Computed values

formula, symmetry, case, method, remark, result
M-phase (P21/c) ZrO2 (010) film with 6 layers of metal ions and vacuum on both sides, -, "at +1.5% biaxial strain, bare", HSE06 on r2SCAN+rVV10 geometries, this method missed its lab check; the k-mesh can miss a band edge, "IP (bulk VBM, average of both sides) 8.78 eV"
a-HfO2 slab with 6.7 surface OH per nm², -, "reaction C2H5O* + H* → EtOH at a full inhibitor layer of ethanol (bound by EtOH + OH* → C2H5O* + H2O; 5.9 per nm²), 1.19 nm² cell", transition-state theory on ωB97M-V//r2SCAN+rVV10, r2SCAN+rVV10 missed its lab check on layers' densities and losses; one patch of a glass that a learned potential made; the loss may only thin the layer, "log10 of the site-normalised net rate (s⁻¹) at 150 °C, parallel reactions not considered 5.7; log10 of the site-normalised net rate (s⁻¹) at 250 °C, parallel reactions not considered 7.9; log10 of the site-normalised net rate (s⁻¹) at 350 °C, parallel reactions not considered 9.1; log10 of the site-normalised net rate (s⁻¹) at 450 °C, parallel reactions not considered 9.8"
CH3OH* → CH3* + OH* on Ir(111) precovered with 13.6 F atoms/nm², -, 1.03 nm² cell, r2SCAN+rVV10//rev-vdW-DF2, "the same calculation in rev-vdW-DF2 missed its lab check on clean surfaces' barriers; any barrier to entering the layer is left out; only an estimate, as no saddle converged", energy of the activated complex relative to the reactant in the gas phase -0.99 eV
Ti(CH3CH(CH3)O)3(CH3C(CH3)O) adsorbed on Al-terminated Al3Ti(110), -, -, optB88-vdW//rev-vdW-DF2, the same calculation in rev-vdW-DF2 missed its lab check, "ΔE_form (ref. Ti(s), CH4(g), H2O(g), H2(g)) 1.00 eV"
"NH2/NH-terminated amorphous Si3N4 (4.3 NH2/nm², 4.3 NH/nm²)", -, "reaction N-H* + ZrCp(NMe2)3 → N-Zr(NMe2)3* + CpH (ZrCp(NMe2)3 = (cyclopentadienyl)tris(dimethylamido)zirconium), 1.16 nm² cell, gas at 10 Pa", transition-state theory on r2SCAN+rVV10, this method missed its lab check on sticking probabilities; includes a surface proton's move; its edge-sharing tetrahedra may be unusually reactive; one patch of a glass that a learned potential made; the slab has a lower form; with estimated vibrations, "log10 of the site-normalised net rate (s⁻¹) at 150 °C, parallel reactions not considered -8.4; log10 of the site-normalised net rate (s⁻¹) at 250 °C, parallel reactions not considered -7.6; log10 of the site-normalised net rate (s⁻¹) at 350 °C, parallel reactions not considered -7.1; log10 of the site-normalised net rate (s⁻¹) at 450 °C, parallel reactions not considered -6.6"
"SiH3(NMe2) adsorbed on Si(111), with one Cl on each top Si atom", -, "coverage 0.87 per nm², intact", r2SCAN+rVV10, not checked against measurements, adsorbate binding energy E_b (more negative = stronger binding) -0.34 eV
F occupying the oxygen site in amorphous 1:2:1 In-Ga-Zn oxide, -, "charge +1, as a fluoride ion, with F bonded to Ga at 1.90 Å, In at 2.40 Å", DFT-r2SCAN, a learned potential made the glass, "maximum harmonic wavenumber ν̃_max of the defect atoms, host held fixed 407 cm-1; Bader charge of that F -0.80 e"
α-quartz SiO2, P3221, "C on Si's site next to Mg on Si's site, charge -1, spin 1/2, about C1 symmetry, nucleus: O with 1 Si at 1.66 Å, with the most spin", r2SCAN on HSE06 geometries, in a test radical the isotropic part was over 25% off the all-electron value, "¹⁷O isotropic hyperfine coupling constant -92.8 MHz; oxygen-17 anisotropic hyperfine constant b, defined by A∥ = a + 2b -132 MHz"
[TaO(OH)4(H2O)]⁻ + HF = [TaF(OH)5]⁻ + H2O (aqueous), -, -, ωB97M-V/SMD//B3LYP-D4 with no outer waters, "not checked against measurements, and ωB97M-V/SMD's mean absolute error on binding constants is 8.1 log units", common logarithm of the reaction equilibrium constant at 25 °C 12.0; standard Gibbs free energy of reaction at 25 °C -68.2 kJ mol⁻¹
the gas-phase reaction SiMe3(SiMe3) → SiMe3 + SiMe3, -, -, r2SCAN-D4//PBE0-D3(BJ), -, BDE_298 303.2 kJ mol⁻¹
WSi2 (tungsten disilicide), "I4/mmm, no. 139", "C11b structure, under a constant hydrostatic pressure of 4 GPa, in tension along [001], other stresses relaxed, stress and strain counted from the hydrostatic state", DFT-r2SCAN, past the first instability in r2SCAN, ΔH at tensile strain ε = 10% 173.7 meV atom⁻¹; ΔH at tensile strain ε = 12.5% 249.8 meV atom⁻¹; ΔH at tensile strain ε = 15% 330.6 meV atom⁻¹; ΔH at tensile strain ε = 17.5% 413.4 meV atom⁻¹; ΔH at tensile strain ε = 20% 495.9 meV atom⁻¹; ΔH at tensile strain ε = 22.5% 575.8 meV atom⁻¹
gaseous MoO2HCl, -, name: chlorohydridodioxomolybdenum, B2GP-PLYP-D3(BJ)//ωB97X-D3(BJ), not checked against measurements; spin-contaminated, IP_vert 12.54 eV
GaAs (F-43m) with Cd on 6.25% of the Ga sites (1.4×10²¹ cm⁻³), -, "periodic array of neutral dopants, at the undoped r2SCAN lattice, no spin-orbit coupling", LAK on r2SCAN geometries, not checked against measurements, free-hole-to-acceptor ratio p/N_A 1
the reaction Ti(NH)F4* → TiF4* + NH* on N/Ti-terminated TiN(100), -, -, optB88-vdW//rev-vdW-DF2, "the same calculation in rev-vdW-DF2 missed its lab check; the barrier may be too low, as DFT didn't follow the whole path", E_a from the adsorbed reactant 2.21 eV
adsorbed SiI2 on Si-terminated CoSi2(111), -, -, r2SCAN+rVV10//rev-vdW-DF2, the same calculation in rev-vdW-DF2 missed its lab check, "adsorption energy ΔE_ads (exothermic negative) -2.91 eV; formation energy (gas-phase references: HI, SiH4, H2) -2.73 eV"
amorphous InGaZnO4, -, "O atom (bonded to 2 Ga and 1 Zn; 2.87 Å from the defect) at an O vacancy (charge 0; the missing O was bonded to 3 In and 1 Ga; nearest metals Ga at 1.4 Å, In at 1.9 Å, In at 2.2 Å, In at 2.6 Å and Ga at 3.4 Å)", DFT-r2SCAN, not checked against measurements; a learned potential made the glass; with the core hole its sign may differ, O 1s BE shift (initial state only) vs. mean O BE of the defect-free film 0.37 eV; initial-state ΔBE(O 1s) vs. the same atom without the defect -0.14 eV
amorphous indium-zinc oxide (2:1 In:Zn), -, "24 Zn atoms, defect-free, quenched sample 1", DFT-r2SCAN, such values missed their lab check; a learned potential made the glass, ⁶⁷Zn C_Q magnitude averaged over all sites 20.2 MHz; mean absolute ⁶⁷Zn quadrupolar coupling constant C_Q over the 18 sites coordinated by 4 O atoms 21.6 MHz; mean absolute ⁶⁷Zn quadrupolar coupling constant C_Q over the 6 sites coordinated by 5 O atoms 16.2 MHz
bulk ZnO (P63mc) in which iodine occupies 2.78% of the oxygen positions (impurity density 1.2×10²¹ cm⁻³), -, "periodic array of neutral dopants, at the undoped r2SCAN lattice, no spin-orbit coupling", LAK on r2SCAN geometries, not checked against measurements, "E_F − E_C (rigid-band approximation, undoped host at the same electron concentration) 1.181 eV; rigid-band density of states at the Fermi level of the undoped host at the same electron concentration 2e+21 per eV per cm³"
CaF2-type nickel disilicide, -, Ge substituting for Ni (GeNi), DFT-PBEsol, not checked against measurements, isotropic elastic dipole (positive for lattice expansion) 14.8 eV
4H-SiC (P63mc) with Bi on 2.08% of the C sites (1.0×10²¹ cm⁻³), -, "periodic array of neutral dopants, site beside 4 Si (hexagonal), at the undoped r2SCAN lattice, site symmetry 3m, no spin-orbit coupling", HSE06 on r2SCAN geometries, "this method missed its lab check; another form is close in energy, and other methods may prefer it", "Drude effective mass in the c direction of the dopant-free host with the same number of electrons in rigid bands 0.616 m_e; optical effective mass for E ⊥ c (pure host, rigid bands, equal electron count) 0.364 m_e"
polar orthorhombic (Pca21) HfO2 with Zr on 25% of the cation sites, -, "stress-free, one quasi-random Hf24Zr8O64 cell, lowest unconstrained path found for polarization reversal in 32 formula units", r2SCAN+rVV10, -, volume per cation at the transition state 33.02 Å³; computed band-gap energy (at the transition state) 4.69 eV
amorphous indium-zinc oxide (1:1 In:Zn), -, "O vacancy (charge +1; the missing O was bonded to 2 In and 3 Zn; nearest metals Zn at 1.9 Å, In at 2.2 Å, Zn at 2.4 Å, Zn at 2.6 Å and In at 2.6 Å)", DFT-r2SCAN, not checked against measurements; a learned potential made the glass; it may ionize in a larger cell; this form is never the stable one in HSE06, "overall ESR hyperfine broadening from In, Ga and H nuclei (standard deviation σ) 179.2 mT; root-mean-square width of the entire electron spin resonance spectrum arising from indium, gallium and hydrogen hyperfine interactions (neglecting the nucleus that broadens it most) 17.5 mT; fractional spin participation ratio in a supercell of approximately 160 atoms 0.085"
amorphous gallium-zinc oxide (1:1 Ga:Zn), -, "Ga atom (bonded to 4 O; 3.89 Å from the defect) at an O vacancy (charge +2; the missing O was bonded to 2 Ga and 1 Zn; nearest metals Ga at 1.9 Å, Ga at 2.0 Å, Zn at 2.2 Å, Zn at 3.1 Å and Ga at 3.2 Å)", LAK on r2SCAN geometries, such values missed their lab check; a learned potential made the glass, ⁷¹Ga QCC (C_Q) 12.3 MHz
two-atom system of uncharged K and Au in free space, -, "lowest electronic state found, spin-unrestricted", scalar-relativistic r2SCAN, -, S² expectation value at an internuclear distance of 2.2 Å 0.00; S² expectation value at an internuclear distance of 2.4 Å 0.00